First-principles data

We ran DFT-r2SCAN on an O atom (bonded to 1 In and 2 Ga at 1.86 to 2.18 Å) in a-InGaZnO (In:Ga:Zn = 4:2:3) (pristine, quenched model 3) (remark: such values missed their lab check; a learned potential made the glass) and found that its ¹⁷O quadrupolar coupling constant C_Q is 4.91 MHz and its quadrupole asymmetry parameter η is 0.46. We ran LAK on r2SCAN geometries on an O atom (bonded to 3 In and 1 Ga; to 2 In and 1 Ga without the defect; 3.93 Å from the defect) at interstitial H (charge +1; as a hydroxyl; nearest metals In at 2.5 Å, In at 2.6 Å, In at 2.8 Å, In at 2.9 Å and In at 2.9 Å) in a-InGaZnO (In:Ga:Zn = 10:1:1) (remark: such values missed their lab check; a learned potential made the glass; the structure isn't a minimum in HSE06; includes a lasting rearrangement of the glass) and found that its ¹⁷O quadrupolar coupling constant C_Q is 2.58 MHz.